| compound | case | functional | remark | result |
|---|---|---|---|---|
| amorphous Al2O3 surface with an OH density of 7.2 nm⁻² | reaction O-H* + MoCl5 → O-MoCl4* + HCl at a full inhibitor layer of pivalic acid (bound by tBuCOOH + OH* → C5H9O2* + H2O; 3.6 per nm²), cell footprint 1.11 nm², gas pressure set to 10 Pa | transition-state theory on r²SCAN+rVV10 | not checked against measurements; from a constrained structure, not a true saddle; one patch of a glass that a learned potential made; the final products' energy is unknown; the slab has a lower form; with estimated vibrations | base-10 logarithm of the per-site net rate in s⁻¹ at 250 °C, assuming no competing reactions -40.5; base-10 logarithm of the per-site net rate in s⁻¹ at 400 °C, assuming no competing reactions -32.1; base-10 logarithm of the per-site net rate in s⁻¹ at 550 °C, assuming no competing reactions -26.6 |
| α-cristobalite SiO2(101) with 4.9 single silanols per nm² | reaction O-Zr(NMe2)3* + H → O-Zr(NMe2)2* + HNMe2 (ligand's removal by a hydrogen atom; following O-H* + Zr(NMe2)4 → O-Zr(NMe2)3* + HNMe2; the grafted Zr is bonded to one O and one OH of the surface), 1.63 nm² cell | HSE06-D3(BJ)//r²SCAN+rVV10 | not checked against measurements; other bonds change too | net reaction energy including product desorption, from separated reactants to separated products -0.96 eV; ΔE_rxn from the separated reactants to the adsorbed products, prior to desorption -1.65 eV; energy cost of desorbing the gaseous product from the surface 0.68 eV |